CHGNet 0.3.0 (machine-learned potential) predicts that β-gallium nitride has an energy relative to the wurtzite structure of 9.60 meV/atom.

LDA (VWN) predicts that zincblende zinc oxide (remark: doubtful: it includes the strain energy of another functional's geometry) has an energy relative to the wurtzite structure of 6.71 meV/atom.

SevenNet-0 (machine-learned potential) predicts that cadmium sulfide (P63/mmc, no. 194) has an energy relative to the wurtzite structure of 163.0 meV/atom.

LDA gives rocksalt indium antimonide (remark: doubtful: it includes the strain energy of another functional's geometry) an energy relative to the wurtzite structure of 78.73 meV/atom.